YMgPtIn4 [P4/mmm]
functional: DFT-r2SCAN
formation energy: -0.6 eV per atom

Zr2SI2 [P-3m1]
functional: the learned potential PET-MAD, at its own relaxed structure and not DFT's
volume in a learned potential, at its own relaxed structure: 26.97 Å³ per atom
formation energy in a learned potential, at its own relaxed structures: -1.344 eV per atom
energy above rivals in a learned potential, at its own relaxed structures: 33 meV per atom

CuTlInGa3 [P4/nmm]
functional: PBEsol with the coupling to phonons
Sommerfeld coefficient γ: 8.57 mJ/(mol K²)

CsAgZnTe2 [P21/c], temperature: 300
functional: Boltzmann equation in PET-MAD, on a structure that the potential relaxed and DFT didn't
share of the lattice thermal conductivity that is tunnelling between modes at 300 K by the Boltzmann equation in a learned potential: 37 %
share of the heat-carrying phonons' scattering that is by four-phonon collisions at 300 K by the Boltzmann equation in a learned potential: 18 %
free path beyond which half of the heat is carried at 300 K by the Boltzmann equation in a learned potential: 15.9 nm